First-principles data

[PBEsol] BeGeSb2 (I-42d), (110) surface, 8.2 Å film: electron affinity = 4.6 eV
[HSE06] SrH₄N₂ (#141), (001) slab, 10.9 Å film: electron affinity = 1.4 eV
[PBEsol+D3(BJ)] TeAsI (P21/m), sheet, 2 layers: electron affinity = 4.4 eV
[PBEsol] GaAl4N5 (I-4), (100) surface, 13.9 Å film: electron affinity = 5.0 eV
[r2SCAN] AgK₄Cl₅ (#79), (100) slab, 14.3 Å film: electron affinity = 1.7 eV
[HSE06] IrSnSe (P21/c), (100) surface, 11.8 Å film: electron affinity = 3.8 eV
[r2SCAN] Al₂GaAs₃ (#31), (100) slab, 10.0 Å film: electron affinity = 4.3 eV
[r2SCAN] Ba₂Se₃ (#36), (010) slab, 13.2 Å film: electron affinity = 2.7 eV
[r2SCAN] PtSrBaO₃ (#12), (100) slab, 12.9 Å film: electron affinity = 1.3 eV
[r2SCAN+D4] CdZn2Se3 (Cc), (010) surface, 6.1 Å film: electron affinity = 3.6 eV
[r2SCAN] CuCsBr₃ (#139), (100) slab, 14.6 Å film: electron affinity = 5.8 eV
[SOGGA] Cu2CdSiSe3Te (Cm), (010) surface, 4.1 Å film: electron affinity = 4.0 eV